Simulation summary

SrIrZnGa2 (space group P4/mmm) was studied in r²SCAN, where its unscreened Drude plasma energy equals 2.89 eV, its lowest plasmon energy equals 12.82 eV, its α_s (opaque sample) equals 61 %, its light transmittance τ_v of a 10 nm layer equals 32 %, its width of the hyperbolic frequency range equals 0.00 eV and its mean interband ε″ (800–2500 nm) equals 6.1.
YbCoIn5 (space group P4/mmm) was studied in r²SCAN, where its unscreened Drude plasma energy equals 2.96 eV, its lowest unscreened intraband plasma energy over electric-field directions equals 2.88 eV, its lowest plasmon energy equals 12.36 eV, its plasmonic quality factor −ε_1/ε_2 at 633 nm equals 0.23, its α_s (opaque sample) equals 35 % and its light transmittance τ_v of a 10 nm layer equals 14 %.
Within r²SCAN, SrMg2PtZn (space group I4mm) is found to have an unscreened Drude plasma energy of 5.14 eV, a lowest plasmon energy of 10.13 eV, a plasmonic quality factor −ε_1/ε_2 at 633 nm of 0.90, an α_s (opaque sample) of 28 %, a light transmittance τ_v of a 10 nm layer of 38 % and a width of the hyperbolic frequency range of 0.00 eV.
Within r²SCAN, Y5RuPd2 (space group Pbam) is found to have an unscreened Drude plasma energy of 2.09 eV, a lowest unscreened intraband plasma energy over electric-field directions of 1.69 eV, a lowest plasmon energy of 11.28 eV, a plasmonic quality factor −ε_1/ε_2 at 633 nm of 0.04, an α_s (opaque sample) of 44 % and a light transmittance τ_v of a 10 nm layer of 31 %.
Sc8C3OS3 (space group R-3m) was studied in r²SCAN, where its unscreened Drude plasma energy equals 2.72 eV, its lowest unscreened intraband plasma energy over electric-field directions equals 2.32 eV, its lowest plasmon energy equals 18.26 eV, its α_s (opaque sample) equals 63 %, its light transmittance τ_v of a 10 nm layer equals 45 % and its width of the hyperbolic frequency range equals 0.00 eV.
Pt2In3 (space group P-3m1) was studied in r²SCAN, where its unscreened Drude plasma energy equals 5.40 eV, its lowest unscreened intraband plasma energy over electric-field directions equals 4.24 eV, its lowest plasmon energy equals 12.25 eV, its α_s (opaque sample) equals 43 %, its light transmittance τ_v of a 10 nm layer equals 20 % and its width of the hyperbolic frequency range equals 0.00 eV.
Within r²SCAN, TbMg2 (space group P63/mmc) is found to have an unscreened Drude plasma energy of 3.19 eV, a lowest unscreened intraband plasma energy over electric-field directions of 3.00 eV, a lowest plasmon energy of 11.40 eV, a plasmonic quality factor −ε_1/ε_2 at 633 nm of 0.39, an α_s (opaque sample) of 35 % and a light transmittance τ_v of a 10 nm layer of 36 %.
Hf3Re2Tl (space group P4/mmm) was studied in r²SCAN, where its unscreened Drude plasma energy equals 3.34 eV, its lowest unscreened intraband plasma energy over electric-field directions equals 2.19 eV, its lowest plasmon energy equals 19.42 eV, its α_s (opaque sample) equals 48 %, its light transmittance τ_v of a 10 nm layer equals 16 % and its width of the hyperbolic frequency range equals 0.07 eV.
Within r²SCAN, Sr2MgNi3As4 (space group P-4m2) is found to have an unscreened Drude plasma energy of 3.39 eV, a lowest unscreened intraband plasma energy over electric-field directions of 2.18 eV, a lowest plasmon energy of 15.10 eV, an α_s (opaque sample) of 50 %, a light transmittance τ_v of a 10 nm layer of 62 % and a width of the hyperbolic frequency range of 0.00 eV.
Within r2SCAN+rVV10, La3SbTe2 (space group P-3m1) is found to have an unscreened Drude plasma energy of 4.13 eV, a lowest unscreened intraband plasma energy over electric-field directions of 3.93 eV, a lowest plasmon energy of 10.55 eV, an α_s (opaque sample) of 60 %, a light transmittance τ_v of a 10 nm layer of 58 % and a width of the hyperbolic frequency range of 0.00 eV.
La3Pt4Si2 (space group C2/m) was studied in r²SCAN, where its unscreened Drude plasma energy equals 3.07 eV, its lowest unscreened intraband plasma energy over electric-field directions equals 2.26 eV, its lowest plasmon energy equals 13.56 eV, its plasmonic quality factor −ε_1/ε_2 at 633 nm equals 0.40, its α_s (opaque sample) equals 43 % and its light transmittance τ_v of a 10 nm layer equals 40 %.
NiAu5Zn6 (space group Immm) was studied in r²SCAN, where its unscreened Drude plasma energy equals 8.00 eV, its lowest unscreened intraband plasma energy over electric-field directions equals 7.62 eV, its lowest plasmon energy equals 11.78 eV, its plasmonic quality factor −ε_1/ε_2 at 633 nm equals 1.1, its α_s (opaque sample) equals 22 % and its light transmittance τ_v of a 10 nm layer equals 32 %.
Within r²SCAN, Ta6W5Ir (space group Immm) is found to have an unscreened Drude plasma energy of 5.52 eV, a lowest unscreened intraband plasma energy over electric-field directions of 5.21 eV, a plasmonic quality factor −ε_1/ε_2 at 633 nm of 0.11, an α_s (opaque sample) of 37 %, a light transmittance τ_v of a 10 nm layer of 20 % and a width of the hyperbolic frequency range of 0.00 eV.
Y2AlTe (space group Cmcm) was studied in r2SCAN+rVV10, where its unscreened Drude plasma energy equals 2.74 eV, its lowest unscreened intraband plasma energy over electric-field directions equals 2.20 eV, its lowest plasmon energy equals 14.64 eV, its α_s (opaque sample) equals 56 %, its light transmittance τ_v of a 10 nm layer equals 44 % and its width of the hyperbolic frequency range equals 0.00 eV.
Within r²SCAN, SrMg2ZnGa (space group I4mm) is found to have an unscreened Drude plasma energy of 5.47 eV, a lowest unscreened intraband plasma energy over electric-field directions of 4.96 eV, a lowest plasmon energy of 11.17 eV, a plasmonic quality factor −ε_1/ε_2 at 633 nm of 0.75, an α_s (opaque sample) of 34 % and a light transmittance τ_v of a 10 nm layer of 30 %.
Ca2In3Sn (space group Pmm2) was studied in r²SCAN, where its unscreened Drude plasma energy equals 5.46 eV, its lowest unscreened intraband plasma energy over electric-field directions equals 5.04 eV, its plasmonic quality factor −ε_1/ε_2 at 633 nm equals 0.78, its α_s (opaque sample) equals 29 %, its light transmittance τ_v of a 10 nm layer equals 26 % and its mean interband ε″ (800–2500 nm) equals 36.